Computed values

a single Ta adatom on Ti(0001) was studied in DFT-PBEsol (remark: the program warned about an electronic state), where its nearest-neighbor Ti distance at the lowest-energy site equals 2.36 Å, its Δz from the clean surface's topmost atom, at the most stable binding site equals 1.72 Å and its abs(ms) of the adatom from Hirshfeld partitioning, lowest-energy adsorption site equals 0.57 μB. a single Au adatom on uncoated TiN(100) was studied in r²SCAN+rVV10 (remark: the program warned about an electronic state), where its nearest-neighbor Ti distance at the saddle point of the minimum-barrier hop equals 2.59 Å, its adatom height at the transition state of the easiest hop, relative to the clean surface's outermost atom equals 2.41 Å, its net Bader charge at the saddle point of the lowest-energy hopping path equals -0.61 e and its abs(ms) of the adatom from Hirshfeld partitioning, saddle point of the lowest-barrier hop equals 0.00 μB.